According to PBEsol, Mg2Y6GaSi3 (space group I4mm, tetragonal) has a D(E) averaged from about 0.4 eV below to about 0.4 eV above E_F of 0.794 states/eV per atom and a highest zone-center phonon frequency of the computed cell of 237.7 1/cm.